DFT results

| Compound | Method | Remark | Formation energy when neutral (from diamond-structure Si and bcc W) [eV] |
|---|---|---|---|
| Si on W's site in free-standing monolayer 2H-WSe2 | rev-vdW-DF2 | not checked against measurements | 3.46 |